First-principles data

trigonal PtTe [P-3m1, trigonal], spin-orbit: if heavy by Ziman's formula (on r2SCAN's electron-phonon coupling, with PBEsol's spin-orbit correction) => r2SCAN phonon-limited temperature coefficient of resistivity α at 300 K with any correction for spin-orbit coupling 0.346 % per K